Simulation summary

We ran PET-MAD-S 1.6 (machine-learned potential) on Mg2SrWO6 in C2/m and found that its volume per atom is 13.2 Å³/atom. When PtRhHf in P63/mmc is calculated with PET-MAD-S 1.6 (machine-learned potential), the heat of formation is -1.01 eV/atom. We ran r²SCAN on GaInS2Se in Cm (+2.25% biaxial strain in the (001) plane) and found that its volume per atom is 25.9 Å³/atom. We ran PET-OMat-S (machine-learned potential) on ReW2TaP4 in P-6m2 and found that its modulus of rigidity (Hill average) is 125.5 GPa, its Hill-averaged Young's modulus is 317.0 GPa, its elastic tensor component C11 is 322.9 GPa, its elastic tensor component C12 is 137.9 GPa, its elastic tensor component C13 is 157.9 GPa and its elastic tensor component C33 is 498.0 GPa. When t-zirconia (+3% shear strain between [100] and [001]) is calculated with PBEsol0, the calculated bandgap is 6.41 eV. In the lab, unstrained ZrO2 (tetragonal, P42/nmc) shows a band gap of 5.8 eV. When aluminum nitride in F-43m is calculated with r²SCAN, the calculated bandgap is 3.94 eV. In experiments on it, the band gap is 5.34 eV (zinc blende, indirect). We ran HSE on SrBaC2O6 in P21/m and found that its calculated density is 3.885 g cm⁻³, its mean distance to the closest neighbouring atom is 1.544 Å, its cell length a is 6.743 Å, its unit-cell edge length b is 5.315 Å, its c-axis lattice parameter is 8.471 Å and its angle β between the conventional lattice vectors a and c is 103.7 deg. When PrSF in P4/nmm is calculated with HSE, the calculated bandgap is 2.14 eV. Experiment gives it an optical gap of 2.6 eV (tetragonal, PbFCl type, diffuse reflectance). When In4SSe3Te2 in R3m (on the lattice of Sb4SSe3Te2) is calculated with PBEsol+D3(BJ), the calculated bandgap is 0.00 eV. We ran r2SCAN+rVV10 on Zn2OS in Pmmn and found that its electron band mass is 0.42 m0. We ran ωB97X on zinc-blende GaAs in F-43m (+1% biaxial strain in the (110) plane) and found that its calculated min. direct gap is 5.237 eV. When unstrained GaAs (sphalerite, F-43m) is measured, the band gap is 1.43 eV (at Γ). We ran revPBE0 on half-Heusler PtTiGe in F-43m (+1% uniaxial strain along [111]) and found that its calculated bandgap is 2.27 eV. When Au3In in Pm-3m is calculated with r²SCAN, the lowest optical phonon frequency at Γ (imaginary shown as negative) is 43.81 cm⁻¹. We ran r²SCAN on AuV5 in Cmmm and found that its electronic density of states near the Fermi level (within about 0.2 eV) is 0.870 states/eV per atom. When Sr2AuO4 in I4/mmm is calculated with DFT-LDA, the electronic density of states near the Fermi level (within about 0.2 eV) is 0.080 states/eV per atom, the modulus of rigidity (Hill average) is 62.62 GPa, the Hill-averaged Young's modulus is 163.0 GPa, the elastic tensor component C11 is 265.1 GPa, the elastic tensor component C12 is 65.82 GPa and the elastic tensor component C13 is 68.94 GPa. When Ba2AgAs in Fm-3m is calculated with PET-MAD-S 1.6 (machine-learned potential), the modulus of rigidity (Hill average) is 16.16 GPa, the Hill-averaged Young's modulus is 42.07 GPa, the elastic tensor component C11 is 70.03 GPa, the elastic tensor component C12 is 17.91 GPa, the elastic tensor component C44 is 11.62 GPa and the Hill-averaged Poisson ratio is 0.301.